Simulation summary

compound	symmetry	case	functional	CBM depth below vacuum [eV]	measured
(100) Cd3MgTe4 surface	#38	terminated by MgCdTe2 over Cd2Te2, from the bulk band edges	HSE06	3.93	-
Ag2CdGeS4	I-42m	(001) surface, ending in half a plane of Ag over 2 S, from the bulk band edges	r2SCAN	4.35	-
(11-1) Ag2TeSeS2 surface	#9	terminated by 0.5 Ag (out of AgSe) over S, from the bulk band edges	r²SCAN+rVV10	4.18	-
(100) NpP4S12 surface	#88	terminated by PS over S, from the bulk band edges	HSE06	4.83	-
(101) TaGaSr2O6 surface	#87	terminated by half a plane of Ga over O, from the bulk band edges	r2SCAN	0.45	-
(110) MoZnBa2O6 surface	#225	terminated by 2 O over Ba2ZnMoO2, from the bulk band edges	r2SCAN	3.62	-
(001) SrGe2B2O8 surface	#62	terminated by Ge2O2 over O, from the bulk band edges	r2SCAN	3.17	-
Li2MgBr4	Cmmm	(010) surface, ending in Br over 2 Li, from the bulk band edges	HSE06	1.91	-
(010) YLiKF5 surface	#14	terminated by Li over F, F, K, F, F and F, from the bulk band edges	HSE06	-0.63	-
(101) SnK2Br6 surface	#128	terminated by Br over KBr, from the bulk band edges	HSE06	4.62	-
(001) Y2SiO7C surface	#2	terminated by 2 O over O, from the bulk band edges	r2SCAN	1.49	-
(101) BiAgP2S6 surface	#2	terminated by AgS2 over Bi, from the bulk band edges	r²SCAN+rVV10	4.61	-
LiInNb3Cl9	P-1	(01-1) surface, ending in Cl over Cl, Cl and Li, from the bulk band edges	HSE06	3.83	-
(100) orthorhombic Ru2Ge3 surface	-	terminated by Ge over Ge and Ru, from the bulk band edges	HSE06	3.85	-
MgSnAsP	Cc	(010) surface, ending in Mg over SnAsP, from the bulk band edges	HSE06	3.93	-
(100) KZn(HPO4)(H2PO4)·H2O surface	#2	terminated by H over O (out of HO2), HO (out of HO2) and HO, from the bulk band edges	HSE06	2.37	-
(110) MnNa5O4 surface	#31	terminated by Na over Na and O, from the bulk band edges	HSE06	-0.68	-
(0001) Ge2As2Te5 surface	#164	terminated by Te over As, from the bulk band edges	HSE06	4.16	-
(111) Cs3U2O10P surface	#15	terminated by O over 0.5 Cs (out of CsO) and O, from the bulk band edges	r2SCAN	3.13	-
(11-20) GaFeF6 surface	#148	terminated by 2 F over F, from the bulk band edges	r²SCAN+U	7.38	-
Sn2S3	P21/m	(100) surface, ending in Sn over S, from the bulk band edges	HSE06	4.04	Sn2S3 (Pnma): electron affinity 3.56 eV (single crystal, 300 K, XPS and IPES)
MgZnSe2	P-4m2	(112) surface, ending in MgZnSe2 over MgZnSe2, from the bulk band edges	HSE06	3.65	-
(001) NaBC4O8 surface	#63	terminated by O over O and C, from the bulk band edges	r2SCAN	4.06	-
(001) Ga2GeS surface	#122	terminated by half a plane of Ga over GeS, from the bulk band edges	r2SCAN	3.74	-
Ba2Mg2P3	C2/m	(10-1) surface, ending in Mg over BaP, from the bulk band edges	r²SCAN+rVV10	2.42	-
SrYAgSe3	Cmcm	(010) surface, ending in Sr over 2 Se, from the bulk band edges	r²SCAN+rVV10	1.67	-
(101) HfS2 surface	#11	terminated by S over S and Hf, from the bulk band edges	HSE06	5.03	-
(10-11) Ru2CaO6 surface	#162	terminated by half a plane of Ca over O, from the bulk band edges	HSE06	4.80	-
(11-20) Ni2SrF6 surface	#162	terminated by 2 F over F, from the bulk band edges	r²SCAN+U	2.70	-
(10-10) Zn5Te4Se surface	#156	terminated by Zn5Te3Se2 over Zn5Te5, from the bulk band edges	r²SCAN+rVV10	4.24	-
MgSc2O4	Fd-3m	(100) surface, ending in half a plane of Mg over Sc2O4, from the bulk band edges	HSE06	1.12	-
(110) GaIn7O12 surface	#15	terminated by InO2 over Ga2O2, from the bulk band edges	HSE06	4.69	-